DFT results

formula	symmetry	method	result
MnFe8Pt3Pd4	P4mm	MACE-MPA-0 (machine-learned potential)	polycrystalline shear modulus in the Voigt-Reuss-Hill approximation 81.36 GPa; E$_{Hill}$ 211.5 GPa; elastic stiffness coefficient c$_{11}$ 316.0 GPa; elastic stiffness coefficient c$_{12}$ 72.59 GPa; elastic stiffness coefficient c$_{13}$ 141.9 GPa; elastic stiffness coefficient c$_{33}$ 237.7 GPa
K2VI5Br	I4mm	r2SCAN	mass per unit volume 4.094 g/cc; ⟨d$_{NN}$⟩ 2.913 Å; lattice constant a 8.461 Å; c-axis lattice parameter 9.559 Å; ⟨d⟩ from the K site to its 12 NNs 3.967 Å